Computed values

Crystal & Space group & Case & Method & Result \\
\hline
GaInMgO$_4$ & #74 & - & HSE06 hybrid DFT & calculated bandgap 3.68 eV \\
Co$_3$Ti$_2$Sc & #123 & along: 0 0 1 & GGA-PBEsol & ideal tensile strength (ITS) 26.8 GPa; tensile strain at maximum stress 28 % \\